## cubic NiAl intermetallic (Pm-3m), self-supporting film (orientation (100), thickness 1.29 nm), 9 atomic layers, both faces Al-terminated, with 6.1 H atoms/nm² adsorbed in an ordered layer on the top face, 300 K, current along [010]
PBEsol on rescaled r2SCAN geometries results
remark: not checked against measurements
ballistic conductance per unit width at E − EF = -0.2 eV: 14.5 G₀/nm
ballistic conductance per unit width at E − EF = -0.1 eV: 13.9 G₀/nm
ballistic conductance per unit width at E − EF = +0.1 eV: 13.8 G₀/nm
ballistic conductance per unit width at E − EF = +0.2 eV: 13.7 G₀/nm